First-principles data

Task: estimate the r²SCAN+rVV10//rev-vdW-DF2 result for the reaction Al(N(CH3)2)2(CH3)* → Al(N(CH3)2)2* + CH3* on Al-terminated D023-ZrAl3(110) (remark: this method puts whole depositions too far uphill).
Answer: energy change of the surface reaction, each species adsorbed on its own 0.35 eV